formula; symmetry; system; experiment; theory; remark; γ_surf [J m-2]
NiCu3; R-3m; (11-20) surface, 3.7 Å film; -; PBEsol; -; 2.11
Ga3PAsSb; P3m1; (11-20) surface, 4.1 Å film; -; r²SCAN; doubtful: it includes the strain energy of another functional's geometry; 0.49
Pt4GeSi(100) surface; C2/m, monoclinic; 6.6 Å film; -; r2SCAN+SOC; doubtful: it includes the strain energy of another functional's geometry; 1.26
hafnium(IV) oxide (HfO2); P4_2/nmc, tetragonal; (100) facet, 3.6 Å film; -; PBEsol; -; 1.04
4H-metallic silver(0001) surface; P6_3/mmc, hexagonal; 16.3 Å film; Ag (Fm-3m): mean surface energy 1.13 J/m² (solid-vapor interface); PET-OMat-S (machine-learned potential); -; 0.69
CaMg2Bi2 intermetallic; P-3m1, trigonal; (0001) facet, 15.2 Å film; -; PBEsol; -; 0.56
theta-Al2Cu(101) surface; -; 3.8 Å film; -; PET-OMAD-S (machine-learned potential); -; 1.28
2H-indium monoarsenide(10-10) surface; -; 7.6 Å film; InAs (F-43m): surface energy 0.43 J/m² (single crystal, (110) face, indentation); PBE; -; 0.37
strontiofluorite (strontium difluoride); -; (111) facet, 9.9 Å film; surface energy 0.42 J/m² (single crystal, (111) face, cleavage); PET-MAD-S 1.6 (machine-learned potential); -; 0.45
magnesium zinc sulfide (MgZn2S3); P3m1, trigonal; (11-20) facet, 3.9 Å film; -; PBEsol; -; 0.44
CoFe intermetallic; Imma, orthorhombic; (001) facet, 7.9 Å film; -; PBE; doubtful: it includes the strain energy of another functional's geometry; 2.48
rock-salt muriate of potash(001) surface; Fm-3m, cubic; 6.2 Å film; surface energy 0.11 J/m² ((001) face, extrapolated to 0 K, cleavage or contact angle); PBE; doubtful: it includes the strain energy of another functional's geometry; 0.17
MnFe2Ni3 intermetallic; P2/m, monoclinic; (001) facet, 6.1 Å film; -; WC; doubtful: it includes the strain energy of another functional's geometry; 2.53
ilmenite TiFeO3(0001) surface; -; 9.2 Å film; -; r²SCAN; -; 0.74
pyrite-type palladium diantimonide(001) surface; -; 13.1 Å film; -; PBEsol; doubtful: it includes the strain energy of another functional's geometry; 0.74
delafossite CuRhO2(11-20) surface; R-3m, rhombohedral; 4.6 Å film; -; PET-OMAD-S (machine-learned potential); -; 1.45
hafnium titanium silicide (HfTiSi4); F222, orthorhombic; (110) facet, 4.2 Å film; -; PET-MAD-S 1.6 (machine-learned potential); -; 2.03
magnesium telluride (MgTe); Fm-3m, cubic; (110) facet, 12.5 Å film; -; PBEsol; -; 0.56
indium aluminum phosphide (InAl2P3); Imm2, orthorhombic; (100) facet, 7.9 Å film; -; PBEsol; -; 0.86
zinc-blende magnesium selenide(110) surface; F-43m, cubic; 12.6 Å film; -; SevenNet-0+D3(BJ) (machine-learned potential); -; 0.70
rock-salt lead monotelluride(001) surface; Fm-3m, cubic; 16.4 Å film; -; r2SCAN+rVV10; doubtful: it includes the strain energy of another functional's geometry; 0.34
NaFeAs; P4/nmm; (100) surface, 9.7 Å film; -; PET-OMat-S (machine-learned potential); -; 0.70
layered hexagonal AlN; P63/mmc; (10-10) surface, 11.5 Å film; -; PBE+D3; doubtful: it includes the strain energy of another functional's geometry; 2.20
CdZnSSe(11-20) surface; R3m, rhombohedral; 6.1 Å film; -; PBE+D3(BJ); -; 0.57